DFT-PBEsol run on La₂CoCuSb₄ (space group #115), +1.5% (001) biaxial strain, out-of-plane dimension fixed finished: mean distance to the nearest neighbour = 2.892 Å, shortest distance from La to its first shell of neighbours = 3.254 Å, longest distance from La to its first shell of neighbours = 3.688 Å
DFT-PBE run on HfSe2, sheet finished: mean distance to the nearest neighbour = 2.685 Å, height between the outermost atoms = 3.146 Å, lattice constant a = 3.768 Å, mean distance from the Se site to its 3 nearest neighbours = 2.685 Å